1. Si on In's site near the interface of amorphous HfO2 on amorphous In3GaZn2O8, 0.4 Å into the amorphous In3GaZn2O8 from interface 2, at a site bonded to 6 O, Fermi level at the VBM of amorphous In3GaZn2O8, against Si and tetragonal In: r²SCAN (remark: one site in one model; includes a wider rearrangement of the stack; not converged with the cell's size; not checked against measurements) formation energy (q = +1) -4.09 eV